| crystal | symmetry | theory | density ρ [g/cm³] | energy relative to competing phases [meV atom⁻¹] | crystal binding energy relative to isolated atoms [eV per atom] | N(EF) [per eV per atom] |
|---|---|---|---|---|---|---|
| Ba₆Mg₂₃ | Fm-3m | r2SCAN | 2.61 | -3 | 1.86 | 0.63 |